{"formula": "AgInGeO₄", "sg": "I4̄, tetragonal", "xc": "MS-PBEl", "remark": "doubtful", "harmonic average of the effective mass of holes over crystal directions [m₀]": 3.347}
{"formula": "ZnSnF6", "sg": "P312", "xc": "r2SCAN+D3(BJ)", "remark": "doubtful", "harmonic average of the effective mass of holes over crystal directions [m₀]": 2.970}
{"formula": "Rb₂AgNbO₄", "sg": "I4̄, tetragonal", "xc": "PBEsol", "harmonic average of the effective mass of holes over crystal directions [m₀]": 3.736, "maximum phonon frequency at Γ (simulation cell) [1/cm]": 788.5}
{"formula": "Pb₂SnI₆", "sg": "R3̄m, rhombohedral", "xc": "LDA", "harmonic average of the effective mass of holes over crystal directions [m₀]": 1.288, "Hill shear modulus [GPa]": 8.41, "Young's modulus (Voigt–Reuss–Hill average) [GPa]": 21.68, "C11 [GPa]": 32.21, "C12 [GPa]": 11.71}
{"formula": "CaBi₂O₆", "sg": "P3̄1m, trigonal", "xc": "r2SCAN", "harmonic average of the effective mass of holes over crystal directions [m₀]": 3.611}
{"formula": "CaCdO₂", "sg": "R3̄m, rhombohedral", "xc": "LDA", "harmonic average of the effective mass of holes over crystal directions [m₀]": 0.731, "Hill shear modulus [GPa]": 61.22, "Young's modulus (Voigt–Reuss–Hill average) [GPa]": 160.2, "C11 [GPa]": 236.7, "C12 [GPa]": 101.4}
{"formula": "AgCuAl₂Se₄", "sg": "I4̄2m, tetragonal", "xc": "PBEsol", "harmonic average of the effective mass of holes over crystal directions [m₀]": 0.252, "Hill shear modulus [GPa]": 22.17, "Young's modulus (Voigt–Reuss–Hill average) [GPa]": 60.00, "C11 [GPa]": 86.66, "C12 [GPa]": 60.66}
{"formula": "RbMgZnBO₃Br₂", "sg": "R3, rhombohedral", "xc": "LDA+U", "harmonic average of the effective mass of holes over crystal directions [m₀]": 1.841}
{"formula": "Sr2SiO4", "sg": "Fddd", "xc": "r2SCAN+D3(BJ)-ATM", "remark": "doubtful", "harmonic average of the effective mass of holes over crystal directions [m₀]": 2.174}
{"formula": "HfSnGe2O8", "sg": "Pmmm", "xc": "AM05", "harmonic average of the effective mass of holes over crystal directions [m₀]": 1.509}
{"formula": "Ca₂SeH₂", "sg": "P3̄m1, trigonal", "xc": "BEEF-vdW", "harmonic average of the effective mass of holes over crystal directions [m₀]": 0.533, "Hill shear modulus [GPa]": 29.00, "Young's modulus (Voigt–Reuss–Hill average) [GPa]": 70.47, "C11 [GPa]": 72.42, "C12 [GPa]": 19.56}
{"formula": "Cu2MgGeSe4", "sg": "I-42m", "xc": "r2SCAN", "harmonic average of the effective mass of holes over crystal directions [m₀]": 0.256}
{"formula": "HfZr2SiO8", "sg": "I-42m", "xc": "LDA", "harmonic average of the effective mass of holes over crystal directions [m₀]": 2.051}
{"formula": "Cs₂K₂ZnP₂", "sg": "R3̄m, rhombohedral", "xc": "r2SCAN", "harmonic average of the effective mass of holes over crystal directions [m₀]": 1.896}
{"formula": "InGaAlBAs4", "sg": "I-4", "xc": "PBEsol", "harmonic average of the effective mass of holes over crystal directions [m₀]": 0.136, "Hill shear modulus [GPa]": 45.08, "Young's modulus (Voigt–Reuss–Hill average) [GPa]": 113.4, "C11 [GPa]": 122.3, "C12 [GPa]": 56.19}
{"formula": "BaGa₂B₂O₇", "sg": "R32, rhombohedral", "xc": "r2SCAN", "remark": "doubtful", "harmonic average of the effective mass of holes over crystal directions [m₀]": 8.695}
{"formula": "SrHOI", "sg": "P6₃mc, hexagonal", "xc": "r2SCAN", "harmonic average of the effective mass of holes over crystal directions [m₀]": 0.890}
{"formula": "CaAlSnH", "sg": "P3m1, trigonal", "xc": "mTASK", "harmonic average of the effective mass of holes over crystal directions [m₀]": 0.174}
{"formula": "Mg3ZnO2S2", "sg": "Pmm2", "xc": "mBEEF", "harmonic average of the effective mass of holes over crystal directions [m₀]": 0.598}
{"formula": "BTeF", "sg": "P3m1, trigonal", "xc": "rev-vdW-DF2", "harmonic average of the effective mass of holes over crystal directions [m₀]": 0.268, "Hill shear modulus [GPa]": 21.72, "Young's modulus (Voigt–Reuss–Hill average) [GPa]": 52.00, "C11 [GPa]": 118.7, "C12 [GPa]": 17.94}
{"formula": "BiSb3Te4S2", "sg": "Pm", "xc": "MGGAC", "harmonic average of the effective mass of holes over crystal directions [m₀]": 0.173}
{"formula": "AgAlCl₃Br", "sg": "P1, triclinic", "xc": "r2SCAN", "remark": "doubtful", "harmonic average of the effective mass of holes over crystal directions [m₀]": 2.441}
{"formula": "Al5P3Sb2", "sg": "R3m", "xc": "r2SCAN", "harmonic average of the effective mass of holes over crystal directions [m₀]": 0.300}
{"formula": "Ba3Sr3Se2Te4", "sg": "C2", "xc": "PBEsol", "harmonic average of the effective mass of holes over crystal directions [m₀]": 0.377, "Hill shear modulus [GPa]": 20.94, "Young's modulus (Voigt–Reuss–Hill average) [GPa]": 52.61, "maximum phonon frequency at Γ (simulation cell) [1/cm]": 141.8, "Sr₃SeTe₂–Ba₃SeTe₂ mixing energy (Immm endmembers as reference) [meV/atom]": 12.40, "isotropic Poisson ratio (VRH)": 0.256}
{"formula": "Ge4SnSe3Te2", "sg": "R3m", "xc": "TM", "harmonic average of the effective mass of holes over crystal directions [m₀]": 0.345}
{"formula": "Cd₅Se₄Te", "sg": "R3m, rhombohedral", "xc": "r2SCAN", "harmonic average of the effective mass of holes over crystal directions [m₀]": 0.280}
{"formula": "PbWO4", "sg": "Cmcm", "xc": "PBEsol", "harmonic average of the effective mass of holes over crystal directions [m₀]": 0.882}
{"formula": "Mg₂Hg₂Se₃S", "sg": "Pm, monoclinic", "xc": "PBEsol+D3(BJ)", "remark": "doubtful", "harmonic average of the effective mass of holes over crystal directions [m₀]": 0.562}
{"formula": "MgZn₂WN₄", "sg": "I4̄2m, tetragonal", "xc": "SOGGA11", "remark": "doubtful", "harmonic average of the effective mass of holes over crystal directions [m₀]": 0.929}
{"formula": "MgGa₂Se₄", "sg": "P4̄2m, tetragonal", "xc": "PBEsol", "remark": "doubtful", "harmonic average of the effective mass of holes over crystal directions [m₀]": 0.805}
{"formula": "Ag₃TeSe₃Br", "sg": "R3m, rhombohedral", "xc": "r2SCAN", "harmonic average of the effective mass of holes over crystal directions [m₀]": 0.837}
{"formula": "RbPbIrH₆", "sg": "P3m1, trigonal", "xc": "r2SCAN", "harmonic average of the effective mass of holes over crystal directions [m₀]": 2.186}